At the r2SCAN level, orthorhombic KCoGa2 (No. 67) shows a density ρ of 3.77 g cm⁻³, a formation energy ΔEcp relative to the most competing phases of 183 meV atom⁻¹, an E_coh of 2.82 eV atom⁻¹ and an electronic density of states at the Fermi level N(EF) of 0.43 per eV per atom. At the r2SCAN level, cubic CoCuZnGa (No. 216) shows a density ρ of 8.60 g cm⁻³, a formation energy ΔEcp relative to the most competing phases of 71 meV atom⁻¹, an E_coh of 3.31 eV atom⁻¹ and an electronic density of states at the Fermi level N(EF) of 0.28 per eV per atom. According to r2SCAN, cubic K2SiF6 (No. 225) has a density ρ of 2.82 g cm⁻³, a formation energy ΔEcp relative to the most competing phases of -73 meV atom⁻¹ and an E_coh of 4.71 eV atom⁻¹. Experiment gives it a density of 2.7 g/cm³ (cubic hieratite). At the r2SCAN level, tetragonal SmMnSb2 (No. 129) shows a density ρ of 7.44 g cm⁻³, a formation energy ΔEcp relative to the most competing phases of 43 meV atom⁻¹ and an electronic density of states at the Fermi level N(EF) of 0.25 per eV per atom.